First-principles data

MnSi$_{2}$(001) (C2/m), treated as non-magnetic
functional: DFT-r2SCAN
VBM depth below vacuum: 4.9 eV

rutile SnO$_{2}$
functional: G0W0 from r2SCAN, before the exciton
computed G₀W₀ quasiparticle gap (excitonic effects neglected): 3.42 eV

BaSr$_{2}$GeO$_{5}$ (I4/mcm)
functional: DFT-r2SCAN
stabilisation energy of the self-trapped hole relative to the delocalised hole: 0.60 eV
energy of the self-trapped hole level above the valence band maximum: 1.58 eV

Li$_{2}$B$_{3}$C$_{2}$N (Cmcm)
functional: DFT-r2SCAN
cell volume per atom: 8 A^3/atom

BaMn2Bi2 (I4/mmm), (001) surface
functional: r2SCAN+rVV10
surface energy γ: 0.6 J/m²

AlOF (Pmn21)
functional: DFT-r2SCAN
shear modulus μ: 68 GPa
tensile modulus: 177 GPa

Tl$_{23}$Cu$_{8}$MoBr$_{48}$ (P1)
functional: r2SCAN+U+rVV10
K$_{0}$: 27 GPa

NiPtGe2 (Pmn21), (001) surface, no spin
functional: DFT-r2SCAN
surface energy γ: 1.3 J/m²

MnHf29N40 (C2/m)
functional: DFT-r2SCAN
cell volume per atom: 13 A^3/atom

Co$_{12}$Ni$_{12}$IrAu$_{8}$ (P$\bar{3}$)
functional: DFT-r2SCAN
E$_{form}$: 0.1 eV/atom

CoZr$_{7}$Br$_{6}$ (R$\bar{3}$)
functional: DFT-r2SCAN
K$_{0}$: 30 GPa

Sc4Mo12N21 (Cm), (13-3) surface
functional: DFT-PBEsol
surface energy γ: 2.5 J/m²

Mn15TcN16 (Im-3m), (103) surface
functional: DFT-r2SCAN
surface energy γ: 1.3 J/m²

KAl$_{3}$As$_{2}$S$_{2}$(001) (I$\bar{4}$m2)
functional: r2SCAN+rVV10
VBM depth below vacuum: 2.0 eV

Zn$_{3}$Ga$_{6}$Ge$_{3}$As$_{4}$P$_{8}$ (C2)
functional: DFT-r2SCAN
K$_{0}$: 81 GPa

PbMgSe2 (R-3m)
functional: r2SCAN+rVV10
cell volume per atom: 25 A^3/atom